Calculated properties

Boltzmann equation in r2SCAN+U gives triclinic rubidium manganese indium oxide (Rb6MnInO6) (P-1, No. 2) a wave-like tunneling fraction of the lattice thermal conductivity at 300 K from the Boltzmann transport equation with r2SCAN+U of 41.56 % and an average frequency-normalised phonon broadening at 300 K from r2SCAN+U Boltzmann transport calculations of 6.21 %.
r2SCAN+U predicts that monoclinic Ni2Ge3O8 (C2/m, No. 12) has a compression modulus of 169 GPa.
rev-vdW-DF2 predicts that cubic tungsten iron germanide (WFeGe) (F-43m, No. 216) has a ΔEf of -0.1 eV/atom.
r2SCAN+rVV10 predicts that ScOBr (Pnma) has a shear modulus G of 24 GPa and a tensile modulus of 59 GPa.
r2SCAN+rVV10 predicts that orthorhombic AgRb2AsSe4 (Fddd, No. 70) has a shear modulus G of 7 GPa and a tensile modulus of 19 GPa.
r2SCAN meta-GGA predicts that the (121) surface of La2TiNbO3N3 (Pm) has a surface energy per unit area of 1.4 J/m2.
r2SCAN meta-GGA gives monoclinic rubidium bismuth antimonide (RbBiSb) (C2/m, No. 12) a ρ_calc of 5.33 g/cc, an energy above the convex hull of competing phases of 41 meV atom⁻¹ and an atomization energy per atom of 2.21 eV/atom.
r2SCAN+rVV10 gives monoclinic ZnSiSe3 (Cm, No. 8) a calculated Eg^dir of 0.87 eV.